Calculated properties

Task: estimate the r2SCAN on HSE06 geometries result for a defect pair of Hf-site Nb and Hf-site Zr in monoclinic HfO$_{2}$ (charge 0, spin 1/2, about C1 symmetry, nucleus: Nb with 7 O at 2.00 to 2.26 Å, part of the defect and with the most spin) (remark: not checked against measurements).
Answer: nuclear quadrupole coupling constant for niobium-93 114 MHz